Simulation summary

- rhombohedral carbonyl sulfide (R3m), +2% biaxial strain in the (10-10) plane, other dimensions held: HSE06+D3 conduction-band effective mass 1.52 m0
- chalcopyrite cadmium silicon arsenide, +2% uniaxial strain along [001], other dimensions held: HSE06 hybrid DFT conduction-band effective mass 0.08 m0
- tetragonal K2Ba2SbBi (P4mm): DFT-LDA conduction-band effective mass 0.21 m0
- orthorhombic Tl2Al3P3S3 (Pmm2): r2SCAN meta-GGA conduction-band effective mass 0.24 m0
- tetragonal KLiCrO4 (I-4), +1% biaxial strain in the (001) plane: HSE06 hybrid DFT conduction-band effective mass 3.78 m0
- monoclinic YNaPb2S4 (P2/m): DFT (PBEsol) conduction-band effective mass 0.35 m0
- trigonal Cd5BeS3Se3 (P3m1): r²SCAN+D3(BJ) conduction-band effective mass 0.15 m0
- cubic AgBC4As4 (P-43m): r²SCAN+D4 conduction-band effective mass 1.63 m0
- trigonal silver gallium oxide (P3m1): DFT (PBEsol) conduction-band effective mass 0.22 m0
- Hg2Cd5S7 (I-4m2): DFT-LDA conduction-band effective mass 0.07 m0
- monoclinic Ag2Sc2Te3Se (Pc): DFT-LDA conduction-band effective mass 1.09 m0
- monoclinic Ca5P8 (C2/m), +2% biaxial strain in the (001) plane: DFT-LDA conduction-band effective mass 0.50 m0
- orthorhombic YSeCl (Pmmn): vdW-DF-C09 (remark: doubtful) conduction-band effective mass 0.62 m0
- triclinic Au2N4TeSe (P-1), P-1 order with 100% unlike pairs: r²SCAN+D3(BJ) (remark: doubtful) conduction-band effective mass 0.84 m0
- tetragonal Al2GeSe (I-42d), -2.4% biaxial strain in the (001) plane, other dimensions held: r²SCAN+D3(BJ) conduction-band effective mass 0.32 m0
- orthorhombic InAl4P2As3 (Imm2): DFT (PBEsol) conduction-band effective mass 0.34 m0